First-principles data

PdPtS2 [Pmmm], temperature: 300
functional: r²SCAN
lattice contribution to the c-axis thermal conductivity at 300 K from Boltzmann transport theory at the r2SCAN level: 41.53 W/m-K